{"compound": "ordered MgS0.5Te0.5", "space_group": "No. 156", "system": "biaxially strained by +1.5% in the (0001) plane", "method": "HSE06", "mean atomic volume [Å^3/atom]": 28.2}